At the r²SCAN with HSE06 band edges level, a Ta interstitial in Pt$_{3}$Ta$_{2}$Se$_{8}$ [Pbam] (under the most favorable growth conditions for the defect) (remark: further charges may be stable) shows a formation energy with Fermi level in mid gap of 3.78 eV.
At the r²SCAN level, a (110)-oriented stannite SnMnCu$_{2}$Se$_{4}$ surface [I$\bar{4}$2m] (terminated by Cu$_{2}$Se$_{1.5}$ (out of Cu$_{2}$Se$_{2}$), with MnSnSe$_{2}$ beneath) shows a work function of 5.5 eV.
At the r²SCAN with HSE06 band edges level, a Sc interstitial in Sc$_{4}$C$_{3}$ [I$\bar{4}$3d] (remark: further charges may be stable) shows a transition level above valence band (+3/+2) of 0.19 eV, a transition level below conduction band (+3/+2) of 0.82 eV, a transition level above valence band (+2/+1) of 0.41 eV, a transition level below conduction band (+2/+1) of 0.60 eV, a transition level above valence band (+1/0) of 0.90 eV and a transition level below conduction band (+1/0) of 0.11 eV.
At the r²SCAN+rVV10 with HSE06 band edges level, a N-for-Te substitution in Ba$_{2}$Ge$_{2}$Te$_{5}$ [Pna2$_{1}$] (4a (0.06, 0.68, 0.95), allowed μ$_{i}$ giving the lowest defect ΔH$_{f}$) shows a formation energy with Fermi level at valence band top (charge 0) of 3.14 eV and a formation energy with Fermi level at valence band top (charge -1) of 3.23 eV.
According to HSE, the (110) surface of CuAlSeS [I212121] (ending in CuAlS2 over CuAlSe2, from the bulk band edges) has an ionization potential of 6.2 eV.
At the r²SCAN with HSE06 band edges level, a Si-for-Sb substitution in Cd$_{2}$K$_{3}$SbO$_{6}$ [C2/m] (remark: further charges may be stable) shows a zero phonon line (electron capture at charge 0) of 1.66 eV, a relaxation energy (electron capture at charge 0) of 0.94 eV, a mean phonon energy (electron capture at charge 0) of 59 meV, a lower bound on the Huang Rhys factor (electron capture at charge 0) of 15.9, a classical barrier to nonradiative capture (electron capture at charge 0) of 0.14 eV and an emission peak if radiative (electron capture at charge 0) of 0.72 eV.
At the r²SCAN level, a (001)-oriented AgBa surface [Pnma] (Ba-terminated, with Ag beneath) shows a tensile surface stress averaged over directions of 0.2 N/m.
According to r²SCAN with HSE06 band edges, antisite Se on the Zn sublattice in Zn$_{3}$Se$_{2}$S [Cc] (on the 4a site, fractional coordinates 0.0, 0.24, 0.51) (remark: further charges may be stable) has a unpaired electrons (charge +2) of 0.00, a unpaired electrons (charge +1) of 1, a unpaired electrons (charge 0) of 0.00 and a unpaired electrons (charge -2) of 0.00.
According to DD-RSH-CAM, a Br-for-N substitution in GaN (remark: further charges may be stable) has a transition level above valence band (+2/+1) of 3.52 eV, a transition level below conduction band (+2/+1) of 0.11 eV, a transition level above valence band (+1/0) of 3.60 eV and a transition level below conduction band (+1/0) of 0.03 eV.
According to r²SCAN+rVV10, Ag$_{2}$P$_{2}$O$_{5}$F$_{2}$ [C2/c] has a nearest neighbours (P–O) of 1.49 Å, a nearest neighbours (P–F) of 1.56 Å and a nearest neighbours (Ag–O) of 2.38 Å.
According to r²SCAN+U, a (10$\bar{1}$0)-oriented CoLaSeO$_{6}$ surface [P312] (Co-terminated, with 2 O beneath, from the bulk band edges) has an ionization potential of 6.8 eV.
At the r²SCAN with HSE06 band edges level, Mg vacancy in Ba2Mg(BO3)2 [R-3m] shows a transition level above valence band (-1/-2) of 1.39 eV and a transition level below conduction band (-1/-2) of 5.21 eV.
According to r²SCAN, a random alloy of In0.5Sc1.5O3 [Ia-3] has a mean nearest neighbour distances (In–O) of 2.18 Å and a mean nearest neighbour distances (Sc–O) of 2.13 Å.
According to r²SCAN, the (100) surface of GdIr2 [Fd-3m] (ending in half a plane of Gd over 2 Ir) has a tensile surface stress averaged over directions of 1.8 N/m.
According to r²SCAN with HSE06 band edges, interstitial H in La3Mo4O16F [P-1] has a unpaired electrons (charge +1) of 0.00, a unpaired electrons (charge 0) of 1 and a unpaired electrons (charge -1) of 0.00.
At the r²SCAN with HSE06 band edges level, a S-for-Se substitution in PtGeSe [Pca2$_{1}$] (under the most favorable growth conditions for the defect) shows a formation energy with Fermi level in mid gap of 0.15 eV.